gaseous W(GeH2Cl)Cl4 by ωB97X-D3(BJ) -> dipole moment 2.60 D
Ta2AlC [P63/mmc], vacancy-mediated Re diffusion, substituting for Al, as a complex with a vacant Al site by r²SCAN (remark: not checked against measurements; activation energies built on it missed their lab check) -> migration barrier (within the (001) plane) 1.46 eV, top of the highest hop in which the guest moves (above the lowest guest-vacancy pair) 1.46 eV
clean In0.5Ga0.5As(110) surface, surface As atom (bonded to 2 Ga and In, and to Si of the adsorbate; 0.5 Å below the adsorbate-free surface's top heavy atom) beside reacted SiCl4 (split into Cl3Si (on As) and Cl (on Ga)), areal coverage of 0.69 per square nanometer by PBEsol ΔSCF on r²SCAN+rVV10 geometries (remark: its lab check passed, but had no case like this; the alloy is an ordered stand-in; other products may be lower) -> core-level As 3d5/2 binding-energy shift (relative to the substrate's own line) 0.58 eV
β-Si3N4(0001) surface bearing 6.0 OH and 6.0 NH per square nanometer, ordered monolayer of the silanetriol C6H3F5O3Si (O-H* + R-Si(OH)3 → O-Si(OH)2R* + H2O, R = pentafluorophenyl), grafting density 4 molecules/nm², 2 per simulation cell by r²SCAN+rVV10 on rev-vdW-DF2 geometries (remark: this kind of calculation missed its lab check; such changes were mostly too negative; the silanes aren't cross-linked) -> change in work function on coating (the step in the vacuum level, with no band bending) -0.48 eV